Formula; Symmetry; System; Theory; ΔE vs. the undeformed cell [meV per atom]; Average in-plane normal stress (+ tensile, − compressive) [GPa]
Al₃YLa₂O₉; P4/mmm, tetragonal; (001)-plane biaxial strain: +1.5%, cell clamped out of plane; DFT-r2SCAN; 7.277; 7.069